Computed values

According to PBEsol on r2SCAN geometries, amorphous Ni50Ta50 with one Ni atom replaced by Pd (sample mean, one value per site) (remark: not checked against measurements; a learned potential made the glass; only 2 sites gave a value; sites were chosen for an easy hop of the host's atom) has an attractive interaction energy with a neighbouring Ni vacancy (negative if repulsive) of 0.18 eV and an Em into a neighbouring V_Ni of 1.51 eV.

At the optB88-vdW//rev-vdW-DF2 level, the reaction CH3OH* → CH3* + OH* on Mo(110) precovered with 2.3 (Cp) per nm² (simulation cell of 1.75 nm² in the surface plane) (remark: the same calculation in rev-vdW-DF2 missed its lab check on clean surfaces' barriers; any barrier to entering the layer is left out) shows a TS energy vs. gas-phase reactant of 0.12 eV.

At the DD-r2SCAN + one-dimensional multiphonon theory with HSE06 coupling level, the Lu–vacancy complex (LuHf–VO) in baddeleyite-type HfO2 (O site with Hf coordination number 3 and average bond distance 2.08 Å, supercell moment 1 μB for charge 0, 0 μB for charge -1) (remark: such values missed their lab check badly, and real capture can be far faster) shows a direct nonradiative multiphonon electron capture cross section at room temperature, initial charge state 0 of 4.7e-17 cm².

According to r2SCAN+rVV10, a parallel bilayer of GaSe-type AlSe on HfSe2 in AbC AbbA stacking (stacking order: bottom → top, anions: uppercase, in-plane lattices: strained to match) (remark: not checked against measurements) has a vertical distance between the nearest atomic planes of adjacent layers of 3.230 Å, a change in electrostatic potential from the bottom vacuum to the top vacuum of 90.5 mV, an interlayer C-mode frequency (rigid-layer approximation) of 14.7 cm-1, a wavenumber of the rigid-layer breathing mode of 27.7 cm-1 and a net electron gain of the top layer from the bottom layer of -1.88 ×10¹² cm⁻².

At the r²SCAN level, an extra Zn atom in amorphous Zr2Al2O7 (charge +2, mean over cells' lowest sites) (remark: this method missed its lab check; a learned potential made the glass) shows a separation of the zinc atom from its closest neighbor of 1.97 Å.

At the r2SCAN on HSE06 geometries level, the N–Si complex (NC–SiC) in 4H-SiC (4H phase, S = 1/2 center at the C h site and C k site, net charge 0 e, local symmetry close to Cs) (remark: this charge is never the stable one) shows a combined contribution of all carbon atoms to the net spin magnetisation of 0.26 electrons, a combined contribution of all nitrogen atoms to the net spin magnetisation of 0.06 electrons and a combined contribution of all silicon atoms to the net spin magnetisation of 0.68 electrons.

At the BEEF-vdW on rescaled rev-vdW-DF2 geometries level, substitutional Nb replacing one Si atom in the outermost plane of the Si-terminated MnP-type RhSi(011) surface (c > a > b cell setting) (remark: the same calculation in rev-vdW-DF2 missed its lab check on pure metals; reference state: a whole plane shifted sideways, so it may depend on the slab's size) shows an E_seg (vs. equivalent site 4.2 Å deep, negative when this site is preferred) of -0.31 eV.

According to DD-r2SCAN, the S–vacancy complex (SO–VGa) in β-Ga2O3 (on the 4-fold O-coordinated Ga site (mean Ga–O 1.84 Å) and the 4-fold Ga-coordinated O site (mean O–Ga 2.01 Å), magnetic moment 1 μB in the +2 charge state and 0 μB in the +1 state, metastable configuration for charges +2 and +1) (remark: it has rearranged away from the named sites; one charge is never the lowest (negative U); the same atoms are lower as another defect; such values missed their lab check) has a full width at half maximum of the emission band at 0 K for electron capture at charge +2 of 0.59 eV.

At the rev-vdW-DF2//r2SCAN+rVV10 level, the reaction C2H5* → H* + C2H4(g) (β-hydride elimination; the group's β H atom goes to a surface P atom that is bonded to its site) at two bonded surface atoms (In-C2H5 and bare P) on otherwise clean InP(111)A 2×2 surface (1.80 nm² slab cell) (remark: not checked against measurements) shows an E_des of the gaseous product of 0.06 eV.

According to HSE06 ΔSCF on r2SCAN+rVV10 geometries, a C atom (in CHFeO2; bonded to H and 2 O) of the adsorbed product of the step O-Fe(C5H5)* + HCOOH → O-Fe(O2CH)* + CpH (earlier: FeCp2 binds at O-H and loses Cp as CpH) on (101)-oriented α-cristobalite SiO2 with a single-silanol surface concentration of 4.9 × 10¹⁴ cm⁻² (at a coverage of 0.61/nm²) (remark: not checked against measurements; the product may have lower forms; less sure, as electrons probably drifted into a level that the hole pulls down) has a C 1s core-level binding energy shift ΔEB referenced to C coordinated by H and 2 O in the free HCOOH molecule of -1.19 eV.

According to optB86b-vdW on r2SCAN geometries, vacancy-mediated Rh diffusion in Al3Ni2 [P-3m1] (on the Ni sublattice, in a pair with one Ni vacancy) (remark: not checked against measurements; activation energies built on it missed their lab check) has an Em in the (001) plane of 2.60 eV, an upper bound on the 3D migration barrier of 2.65 eV and a highest transition-state energy among the impurity hops, referenced to the ground-state impurity–vacancy complex of 2.65 eV.

At the r2SCAN+rVV10 level, C at the coincidence interface of Cu(111) with two sheets of 2H-MoS2 (solute coverage 1 atom per 1.04 nm², 19:12 coincidence cell, 6.6° rotation, MoS2 strained -0.2% and -0.2%) (remark: the same calculation in r2SCAN missed its lab check; an idealized interface, with no sites tried inside the MoS2) shows a Rice-Wang strengthening energy per solute atom (positive = strengthening, negative = embrittling), solute remaining on the Cu surface of -0.10 eV and a work of separation with solute minus that without, per area (solute on the Cu side of the fracture) of -0.02 J/m2.